Calculated properties

BiScO<sub>3</sub> crystallized in a perovskite lattice, sp. gr. R3c, zero applied stress, pseudo-cubic basis with c ≥ b ≥ a
functional: LDA
remark: not checked against measurements
site-averaged Sc polar displacement δ<sub>a</sub>: 0.155 Å
average polar displacement of Sc along b: 0.155 Å
mean Sc polar displacement ⟨u<sub>c</sub>⟩: 0.155 Å